Simulation summary

With HSE06, we obtain for a Mn dopant on a Ni site in AgNiSbS<sub>3</sub> [P2<sub>1</sub>2<sub>1</sub>2<sub>1</sub>] (remark: further charges may be stable) a (0/+1) thermodynamic transition level above the valence band edge of 1.19 eV and a (0/+1) thermodynamic transition level below the conduction band edge of 0.53 eV. With HSE06, we obtain for a N-site vacancy in Ca<sub>2</sub>GeSiN<sub>4</sub> [I-4] a (+2/+3) thermodynamic transition level above the valence band edge of 0.86 eV, a (+2/+3) thermodynamic transition level below the conduction band edge of 4.15 eV, a (+1/+2) thermodynamic transition level above the valence band edge of 0.98 eV, a (+1/+2) thermodynamic transition level below the conduction band edge of 4.03 eV, a (0/+1) thermodynamic transition level above the valence band edge of 3.17 eV and a (0/+1) thermodynamic transition level below the conduction band edge of 1.83 eV. Calculations on a Se-site vacancy in BiSiSe<sub>3</sub> [R-3] with r2SCAN+rVV10 with HSE06 band edges (remark: further charges may be stable) yield a (+1/+2) thermodynamic transition level above the valence band edge of 0.08 eV, a (+1/+2) thermodynamic transition level below the conduction band edge of 1.22 eV, a (0/+1) thermodynamic transition level above the valence band edge of 0.08 eV, a (0/+1) thermodynamic transition level below the conduction band edge of 1.22 eV, a (−2/0) thermodynamic transition level above the valence band edge of 0.76 eV and a (−2/0) thermodynamic transition level below the conduction band edge of 0.55 eV. Calculations on an In dopant on a Cd site in HgCdTe<sub>2</sub> [P-4m2] with r2SCAN+rVV10 with HSE06 band edges yield a (0/+1) thermodynamic transition level above the valence band edge of 0.72 eV and a (0/+1) thermodynamic transition level below the conduction band edge of 0.00 eV. Calculations on a Li dopant on a Zn site complexed with a Zn-site vacancy in IGZO [P2/m] (alloy in an ordered configuration) with r²SCAN (remark: the host may rearrange around Li_Zn–v_Zn(0)) yield a (−2/0) thermodynamic transition level above the valence band edge of 0.55 eV. With HSE06, we obtain for a Cd-site vacancy in CdIn<sub>4</sub>P<sub>4</sub>Se [R3m] a (−2/−1) thermodynamic transition level above the valence band edge of 0.75 eV and a (−2/−1) thermodynamic transition level below the conduction band edge of 0.49 eV. With r2SCAN+rVV10 with HSE06 band edges, we obtain for O on Sb's site in Ba5Sb4 [Cmce] (site 8d at 0.2 0 0) a (0/+1) thermodynamic transition level above the valence band edge of 0.34 eV, a (0/+1) thermodynamic transition level below the conduction band edge of 0.39 eV, a (−1/0) thermodynamic transition level above the valence band edge of 0.44 eV and a (−1/0) thermodynamic transition level below the conduction band edge of 0.28 eV. With HSE06, we obtain for a C dopant on an O site complexed with a F interstitial in baddeleyite (zirconia) (remark: C_O–F_i(0) can rearrange into a lower defect; the host may rearrange around C_O–F_i(0); C_O–F_i(-1) can rearrange into a lower defect; the host may rearrange around C_O–F_i(-1); C_O–F_i can rearrange into a lower defect) a (−1/0) thermodynamic transition level above the valence band edge of 3.35 eV and a (−1/0) thermodynamic transition level below the conduction band edge of 1.86 eV. With HSE06, we obtain for a Ge-on-Cd antisite in Ag<sub>2</sub>CdGeS<sub>4</sub> [Pmn2<sub>1</sub>] (remark: further charges may be stable) a (0/+2) thermodynamic transition level above the valence band edge of 0.60 eV and a (0/+2) thermodynamic transition level below the conduction band edge of 1.16 eV. With HSE06, we obtain for an O-site vacancy in zinc selenite [Pnma] (crystallographic site 8d, x/a = 0.19, y/b = 0.08, z/c = 0.37) (remark: further charges may be stable) a (+1/+2) thermodynamic transition level above the valence band edge of 1.74 eV, a (+1/+2) thermodynamic transition level below the conduction band edge of 3.44 eV, a (0/+1) thermodynamic transition level above the valence band edge of 2.03 eV, a (0/+1) thermodynamic transition level below the conduction band edge of 3.14 eV, a (−2/0) thermodynamic transition level above the valence band edge of 3.45 eV and a (−2/0) thermodynamic transition level below the conduction band edge of 1.73 eV. Calculations on a N dopant on an O site in orthorhombic strontium bismuth tantalate [Cmc2<sub>1</sub>] (Wyckoff position 8b at (0.16, 0.32, 0.48)) with DD-RSH-CAM (remark: further charges may be stable) yield a (−1/+3) thermodynamic transition level above the valence band edge of 2.50 eV and a (−1/+3) thermodynamic transition level below the conduction band edge of 2.05 eV. With HSE06, we obtain for an As dopant on a S site in triclinic niobium trisulfide (Wyckoff site 2i, x = 0.04, y = 0.13, z = 0.84) a (0/+1) thermodynamic transition level above the valence band edge of 0.45 eV, a (0/+1) thermodynamic transition level below the conduction band edge of 0.64 eV, a (−1/0) thermodynamic transition level above the valence band edge of 0.94 eV and a (−1/0) thermodynamic transition level below the conduction band edge of 0.15 eV. Calculations on a Ni dopant on a Mg site in Sr<sub>2</sub>MgSb<sub>2</sub> [Cmc2<sub>1</sub>] with HSE06 yield a (−1/0) thermodynamic transition level above the valence band edge of 0.54 eV and a (−1/0) thermodynamic transition level below the conduction band edge of 0.82 eV. Calculations on a Ho dopant on a Sc site in ScGa<sub>3</sub>N<sub>4</sub> [Cm] with r2SCAN with HSE06 band edges (remark: 4f levels left out) yield a (0/+1) thermodynamic transition level above the valence band edge of 0.27 eV and a (0/+1) thermodynamic transition level below the conduction band edge of 3.12 eV. With r2SCAN with HSE06 band edges, we obtain for Ho on Sr's site in Sr6TiO8 [Fm-3m] (remark: further charges may be stable; 4f levels left out) a (0/+1) thermodynamic transition level above the valence band edge of 3.59 eV and a (0/+1) thermodynamic transition level below the conduction band edge of 1.16 eV. Calculations on a Mg dopant on a Cu site in AgCuGa<sub>2</sub>O<sub>4</sub> [P-6m2] with HSE06 yield a (0/+1) thermodynamic transition level above the valence band edge of 1.58 eV and a (0/+1) thermodynamic transition level below the conduction band edge of 0.06 eV.